DFT results

- HgCdSSe [R3m], under an applied pressure of 1 GPa: GGA-PBEsol (V − V_0)/V_0 -1.686 %
- ZrHf2O6 [P-3m1], under an applied pressure of 10 GPa: GGA-PBEsol (V − V_0)/V_0 -3.492 %
- PbSiPAs [R3m], under an applied pressure of 2 GPa: rev-vdW-DF2 (V − V_0)/V_0 -3.390 %
- WHfTe4 [P3m1], at 6 GPa: rev-vdW-DF2 (V − V_0)/V_0 -11.38 %
- InCo2ZrSc [Cmmm], under an applied pressure of 7.5 GPa: LDA (V − V_0)/V_0 -4.732 %
- Pb2SSe [R-3m], under an applied pressure of 1 GPa: GGA-PBEsol (V − V_0)/V_0 -1.685 %
- Sn2KCl5 [I4/mcm], under an applied pressure of 4 GPa: GGA-PBE (V − V_0)/V_0 -17.68 %
- CuAu-I ordered GaInAs2, under an applied pressure of 6 GPa: GGA-PBEsol (V − V_0)/V_0 -7.832 %
- AlIn2P2As [P3m1], under an applied pressure of 3 GPa: r²SCAN (V − V_0)/V_0 -3.839 %
- GeBiGaSe4 [I-4m2], under an applied pressure of 2 GPa: GGA-PBE (V − V_0)/V_0 -3.737 %
- Cs2BaPbCl6 [P4/mmm], at 4 GPa: GGA-PBE (V − V_0)/V_0 -13.76 %
- AlCrTiC [P3m1], under an applied pressure of 2 GPa: GGA-PBEsol (V − V_0)/V_0 -1.131 %